According to rev-vdW-DF2, the P(CH3)2* fragmentation step giving PCH3* + CH3* on a θ-CuAl2(001) slab terminated by Al has a d_TS(P-C), breaking bond of 2.26 Å, a magnitude of the TS imaginary frequency with the slab atoms held fixed of 457 1/cm, a q_Bader(ads) at the TS of -1.34 e and a zero-point energy contribution to the forward activation barrier of -0.09 eV.